DFT results

crystal	symmetry	case	theory	electronic DOS in a window of about ±0.4 eV centered on the Fermi energy [states/eV per atom]
HfZr2TiN4	P2/m	S substituting for N (next to 2 Hf, 1 Ti and 3 Zr), 1 in 16	TPSS	0.356